DFT results

compound  space group  theory  result
Y2IrO6  P2_1/c, monoclinic  r²SCAN  electron DOS effective mass 3.6 m_0; effective density of states for electrons at room temperature 1.7e+20 cm⁻³; energy offset of the next same-spin conduction band 0.17 eV; valence-band hole effective mass 4.2 m_0; effective hole mass for density of states calculations 7.4 m_0; valence band effective density of states Nv at room temperature 5e+20 cm⁻³
CsICl2  R-3m, rhombohedral  r2SCAN+rVV10  electron effective mass 1.90 m_0
K2NaScAs2  Ibam, orthorhombic  r2SCAN+rVV10 shifted to the HSE06 gap  calculated blueshift of the absorption onset from the bandgap 0.46 eV; threshold energy for direct absorption of 10 per micrometer 2.56 eV; absorption coefficient at 589 nm from direct transitions 0.29 per μm; ideal PCE at 0.5 μm absorber thickness (direct transitions only) 13.3 %
CaGa2Sb2  P6_3/mmc, hexagonal  r2SCAN+rVV10  Bader partial charge averaged over Ca sites 1.41 e; Bader partial charge averaged over Ga sites 0.31 e; Bader partial charge averaged over Sb sites -1.02 e
NbVO4  C2, monoclinic  r2SCAN+U  electron effective mass along the b axis 0.45 m_0; electron effective mass at 2° from the a axis 0.47 m_0; electron effective mass at 2° from the normal to the ab plane 32 m_0
CaMgZnGa  F-43m, cubic  r²SCAN  interband imaginary permittivity ε″ at 0.5 eV 9.5; interband imaginary permittivity ε″ at 0.75 eV 31; interband imaginary permittivity ε″ at 1 eV 45; interband imaginary permittivity ε″ at 1.25 eV 58; interband imaginary permittivity ε″ at 1.5 eV 40; interband imaginary permittivity ε″ at 2 eV 16
Ba5Zn4Ga  P4/mmm, tetragonal  r²SCAN  Vzz at the Ga nucleus -2.69 ×10²¹ V/m²; asymmetry parameter of the electric field gradient at Ga 0.00; absolute value of the nuclear quadrupole coupling constant of gallium 11.1 MHz; maximum gallium nuclear quadrupole resonance (NQR) frequency 5.57 MHz
LaPd2Al2  P4/nmm, tetragonal  r²SCAN  La 5d partial density of states at the Fermi level per eV per La atom 1.06; La 4f partial density of states at the Fermi level per eV per La atom 0.090; Pd 4d partial density of states at the Fermi level per eV per Pd atom 0.23; Al 3p partial density of states at the Fermi level per eV per Al atom 0.78
LiHfAu  P4/nmm, tetragonal  r²SCAN  Drude plasma frequency 4.64 eV; r.m.s. Fermi speed 5.05 ×10⁵ m/s; figure of merit ρ0λ 12.2 ×10⁻¹⁶ Ω m²; minimum plasma frequency 4.18 eV; largest principal value of ωp 4.85 eV; product of bulk resistivity and mean free path (ρ0λ) along the optimal axis 11.3 ×10⁻¹⁶ Ω m²
CeBr2Cl  P2_1/m, monoclinic  r2SCAN+U  Vzz at the Cl nucleus -4.98 ×10²¹ V/m²; asymmetry parameter of the electric field gradient at Cl 0.41; absolute value of the nuclear quadrupole coupling constant of chlorine 9.84 MHz; maximum chlorine nuclear quadrupole resonance (NQR) frequency 5.06 MHz
Rb2BaPaSe4  P2/m, monoclinic  r2SCAN+rVV10  volume 34.6 A^3/atom
YCdIn  P6_3mc, hexagonal  r²SCAN  density of states at the Fermi level 0.15 per eV per atom
ZnMnZrS4  Imma, orthorhombic  r²SCAN  shortest Zn–S distance 2.31 angstrom; shortest Mn–S distance 2.53 angstrom; shortest Zr–S distance 2.56 angstrom
Gd3CBr5  P-1, triclinic  r2SCAN+rVV10  shortest C–C bond length 1.41 angstrom; shortest Gd–C distance 2.21 angstrom; shortest Gd–Br distance 2.79 angstrom
Ta3RuRh2  Imma  r²SCAN  volume 15.7 A^3/atom
Na2HgZnF8  P-1, triclinic  r²SCAN  electron effective mass 37.00 m_0